DFT results

Within hybrid DFT (HSE06), AgNbN2 (space group R-3m, No. 166) is found to have a theoretical Eg^dir of 1.841 eV.

In experiments on unstrained AlN (P63mc), the band gap is 6.02 eV. AlN (space group Fm-3m, No. 225) (-1.5% uniaxial strain parallel to [001]) was studied in r²SCANh, where its theoretical energy band gap equals 6.2 eV.

Within DFT-PBEsol, ordered Zr0.5Ti0.5PdSi (space group R3m, No. 160) (+0.8% (11-20) biaxial strain) is found to have an absorption edge at α = 10 μm⁻¹ of 1.501 eV, a power reflection coefficient at 589 nm of 59.54 %, a n(589 nm) of 5.272, a k (589 nm) of 3.575, a n(193 nm) of 1.370 and a k (193 nm) of 2.706.

Within hybrid DFT (HSE06), ordered Mg0.5Zn0.5LaSn (space group Immm, No. 71) (remark: without LO-TO splitting) is found to have a highest optical phonon frequency at Γ of 239 cm⁻¹.